TaPt2S3Se3 (P3m1), -0.8% uniaxial strain along [1-100] by r²SCAN+D3(BJ) => frequency of the lowest Γ-point optical mode (negative values denote imaginary frequencies) 21.48 1/cm
WO₂Cl₂ (Pmc2₁, No. 26) by DFT (LDA) => frequency of the lowest Γ-point optical mode (negative values denote imaginary frequencies) -31.57 1/cm
Fr₄Na₄Te₃Se (I4mm, No. 107) by DFT-PBEsol => frequency of the lowest Γ-point optical mode (negative values denote imaginary frequencies) 28.41 1/cm
TiNbGaAl (Pmmm, No. 47), biaxial ε_∥ = +1%, (100) plane by DFT-HSE06 => frequency of the lowest Γ-point optical mode (negative values denote imaginary frequencies) 172.1 1/cm
rock-salt InSe, biaxial ε_∥ = +1.5%, (001) plane by PET-OMAD-S (machine-learned potential) => frequency of the lowest Γ-point optical mode (negative values denote imaginary frequencies) 80.60 1/cm
CoPt₂Cu (P4/mmm, No. 123) by SevenNet-0 (machine-learned potential) => frequency of the lowest Γ-point optical mode (negative values denote imaginary frequencies) 59.71 1/cm
TaVGa (Imma, No. 74), biaxial ε_∥ = +0.5%, (100) plane by DFT-HSE06 => frequency of the lowest Γ-point optical mode (negative values denote imaginary frequencies) 110.1 1/cm
EuAg₄Sb₂ (R3̄m, No. 166) by MACE-MPA-0 (machine-learned potential) => frequency of the lowest Γ-point optical mode (negative values denote imaginary frequencies) 45.93 1/cm